{"compound": "amorphous InGaZnO4 with a low mass density of 4.75 g cm⁻³", "system": "In atom (neighbours O at 2.07, 2.13, 2.13, 2.17 and 2.17 Å; nearest metal Ga at 2.98 Å; 4.66 Å from the defect) at an O vacancy holding one H (charge 0; as H on metal; the missing O was bonded to 2 Ga and 1 Zn; nearest metals Zn at 1.7 Å, Ga at 1.7 Å, Ga at 2.7 Å, Ga at 3.6 Å and In at 3.8 Å)", "method": "LAK on r2SCAN geometries", "remark": "a learned potential made the glass; it may ionize in a larger cell; this form is never the stable one in HSE06", "s-like net spin within the atom's PAW radius [electrons]": 0.003, "p contribution to the atom's net spin in its projector augmented-wave (PAW) sphere [electrons]": -0.002, "l = 2 spin population in the atom's PAW augmentation sphere [electrons]": 0.000}